Calculated properties

Q: What does harmonic transition-state theory on RPBE//rev-vdW-DF2 give for the reaction BHOC(CH3)(CHC(CH3)(O))* → BOC(CH3)(CHC(CH3)(O))* + H* on Mo(321)?
A: The log10(k1/s⁻¹), forward step, T = 200 °C is 11.8, the log10(k1/s⁻¹), forward step, T = 300 °C is 12.1, the log10(k1/s⁻¹), forward step, T = 400 °C is 12.3 and the log10 of the site-normalized backward rate constant in s⁻¹ at unit coverages, 300 °C is 10.8.

Q: What does harmonic transition-state theory on RPBE//rev-vdW-DF2 give for the reaction CH3C(CH2)C(CH2)(CH3)O* → dmbd* + O* on Ru(10-11) (dmbd: 2,3-dimethylbutadiene)?
A: The log10(k1/s⁻¹), forward step, T = 200 °C is 8.0, the log10(k1/s⁻¹), forward step, T = 300 °C is 8.9, the log10(k1/s⁻¹), forward step, T = 400 °C is 9.6 and the log10 of the site-normalized backward rate constant in s⁻¹ at unit coverages, 300 °C is -2.6.